According to r²SCAN, C_N in alpha-Si3N4 (2a site, CN = 3 (Si), d_avg = 1.73 Å) has a carbon Bader net charge at a total defect charge of +1 of -1.87 e, a carbon Bader net charge at a total defect charge of 0 of -2.37 e and a carbon Bader net charge at a total defect charge of -1 of -2.93 e. According to r²SCAN, C_i in zincite (ZnO) has a carbon Bader net charge at a total defect charge of +4 of 2.28 e, a carbon Bader net charge at a total defect charge of +2 of 1.25 e and a carbon Bader net charge at a total defect charge of +1 of 0.56 e. According to HSE06, C on O's site in a stack of amorphous HfO2 between Ti3AlC(001) electrodes (in the electrode's outer plane at interface 1, at a site bonded to 1 Al + 2 Hf, 7.2×10¹³ per cm²) (remark: one site in one model; the defect moves or rebonds away from this site; run without spin) has a Bader partial charge of C of -2.60 e. At the r²SCAN level, C_Si in FeSi-type RuSi in P213, cubic shows a carbon Bader net charge at a total defect charge of 0 of -0.66 e. According to r²SCAN, C_S in zinc-blende CdS has a carbon Bader net charge at a total defect charge of 0 of -0.90 e, a carbon Bader net charge at a total defect charge of -1 of -1.07 e and a carbon Bader net charge at a total defect charge of -2 of -1.21 e. According to r²SCAN+rVV10, interstitial C in α-SnO in P4/nmm (remark: this charge state isn't settled) has a carbon Bader net charge at a total defect charge of +2 of 1.23 e. At the r²SCAN level, C_i in hexagonal GeO2 shows a carbon Bader net charge at a total defect charge of +4 of 2.35 e, a carbon Bader net charge at a total defect charge of +2 of 1.22 e and a carbon Bader net charge at a total defect charge of 0 of 0.46 e. At the r²SCAN+rVV10 level, C_Ga in zinc-blende GaSb (remark: this charge state isn't settled) shows a carbon Bader net charge at a total defect charge of +1 of -1.06 e. At the r²SCAN level, C_i in ferroelectric LiNbO3 in R3c, rhombohedral (remark: this charge state isn't settled) shows a carbon Bader net charge at a total defect charge of +4 of 2.33 e, a carbon Bader net charge at a total defect charge of +3 of 2.31 e, a carbon Bader net charge at a total defect charge of +2 of 1.30 e and a carbon Bader net charge at a total defect charge of 0 of 0.37 e. At the r²SCAN+rVV10 level, C on W's site in 2H-WSe2 in P63/mmc (remark: this charge state isn't settled) shows a carbon Bader net charge at a total defect charge of 0 of -0.78 e. At the r²SCAN+rVV10 level, C_i in cubic As1 In4 P3 in P-43m, cubic (atomically ordered alloy) shows a carbon Bader net charge at a total defect charge of +2 of -1.50 e, a carbon Bader net charge at a total defect charge of +1 of -1.59 e and a carbon Bader net charge at a total defect charge of 0 of -1.57 e. At the r²SCAN level, interstitial C in ScAl7N8 in Cm (an ordered alloy) shows a carbon Bader net charge at a total defect charge of -2 of -1.88 e.